Crystal & Symmetry & Functional & Result \\
\hline
sodium scandium chloride (NaScCl$_4$) & Pbcn, no. 60 & r2SCAN+rVV10 & Sc–Cl nearest-neighbor distance 2.40 Å; Na–Cl nearest-neighbor distance 2.75 Å \\
Ba$_{2}$Cu$_{3}$F$_{12}$ & P$\bar{1}$, triclinic & r2SCAN & Cu–F nearest-neighbor distance 1.86 Å; Ba–F nearest-neighbor distance 2.70 Å \\
CuGaSTe & I2$_{1}$2$_{1}$2$_{1}$, orthorhombic & r2SCAN & Cu–S nearest-neighbor distance 2.33 Å; Ga–S nearest-neighbor distance 2.36 Å; Cu–Te nearest-neighbor distance 2.57 Å \\
scheelite-type sodium pertechnetate & - & r2SCAN & Tc–O nearest-neighbor distance 1.72 Å; Na–O nearest-neighbor distance 2.51 Å \\
GeIn$_{2}$S$_{4}$ & Pnma, orthorhombic & r2SCAN & Ge–S nearest-neighbor distance 2.47 Å; In–S nearest-neighbor distance 2.47 Å \\
Ag$_{6}$F$_{12}$Ti & R$\bar{3}$, rhombohedral & r2SCAN & Ti–F nearest-neighbor distance 1.88 Å; Ag–F nearest-neighbor distance 2.18 Å \\
BeCrLa$_{3}$S$_{7}$ & P6$_{3}$, hexagonal & r2SCAN & Be–S nearest-neighbor distance 2.10 Å; Cr–S nearest-neighbor distance 2.42 Å; La–S nearest-neighbor distance 2.80 Å \\
Ba$_{3}$Br$_{2}$Fe$_{2}$O$_{5}$ & I2$_{1}$3, cubic & r2SCAN+U & Fe–O nearest-neighbor distance 1.84 Å; Ba–O nearest-neighbor distance 2.65 Å; O–Br nearest-neighbor distance 3.16 Å \\
CrSi (chromium monosilicide) & P2$_{1}$3, cubic & r2SCAN & Cr–Si nearest-neighbor distance 2.34 Å \\
Cs$_{2}$CrCl$_{4}$ (cesium tetrachlorochromate(II)) & I4/mmm, tetragonal & r2SCAN+U+rVV10 & Cr–Cl nearest-neighbor distance 2.43 Å; Cs–Cl nearest-neighbor distance 3.46 Å \\
A15 RhV$_{3}$ & - & r2SCAN & minimum V–V interatomic distance 2.37 Å; V–Rh nearest-neighbor distance 2.65 Å \\
CuAlTe$_{2}$ (copper aluminum ditelluride) & Pm, monoclinic & r2SCAN+rVV10 & Cu–Te nearest-neighbor distance 2.63 Å; Al–Te nearest-neighbor distance 2.64 Å \\
KFe2Se3 & Cmcm & r2SCAN & Fe–Se nearest-neighbor distance 2.34 Å; K–Se nearest-neighbor distance 3.56 Å \\
Al$_{2}$BaMg$_{2}$N$_{4}$ & Cm, monoclinic & r2SCAN & Al–N nearest-neighbor distance 1.89 Å; Mg–N nearest-neighbor distance 2.03 Å; Ba–N nearest-neighbor distance 2.79 Å \\
Sr$_{3}$(AsO$_{4}$)$_{2}$ (strontium arsenate) & R$\bar{3}$m, rhombohedral & r2SCAN & As–O nearest-neighbor distance 1.68 Å; Sr–O nearest-neighbor distance 2.39 Å \\
YScS3 & Pnma & r2SCAN & Sc–S nearest-neighbor distance 2.53 Å; Y–S nearest-neighbor distance 2.73 Å \\
BaLa2Ta2N6 & I4/mmm & r2SCAN & Ta–N nearest-neighbor distance 1.89 Å; La–N nearest-neighbor distance 2.50 Å; Ba–N nearest-neighbor distance 2.89 Å \\
Cs$_{2}$F$_{6}$TlV & R$\bar{3}$m, rhombohedral & r2SCAN+U & V–F nearest-neighbor distance 1.95 Å; Tl–F nearest-neighbor distance 2.67 Å; Cs–F nearest-neighbor distance 3.27 Å \\
CdIn2SnAs4 & I-42m & r2SCAN+rVV10 & Sn–As nearest-neighbor distance 2.61 Å; Cd–As nearest-neighbor distance 2.64 Å; In–As nearest-neighbor distance 2.64 Å \\
trirutile magnesium antimonate & - & r2SCAN & Sb–O nearest-neighbor distance 1.98 Å; Mg–O nearest-neighbor distance 2.05 Å \\
Ba4Ir2O9 & P-3m1 & r2SCAN & Ir–O nearest-neighbor distance 1.90 Å; Ba–O nearest-neighbor distance 2.53 Å \\
O$_{8}$RuTi$_{3}$ & Immm, orthorhombic & r2SCAN & Ti–O nearest-neighbor distance 1.93 Å; Ru–O nearest-neighbor distance 1.95 Å \\
ZnBe2S3 & Fdd2 & r2SCAN & Be–S nearest-neighbor distance 2.09 Å; Zn–S nearest-neighbor distance 2.30 Å \\
CrO$_{8}$P$_{2}$ & C2/c, monoclinic & r2SCAN & minimum O–O interatomic distance 1.47 Å; P–O nearest-neighbor distance 1.50 Å; Cr–O nearest-neighbor distance 1.87 Å \\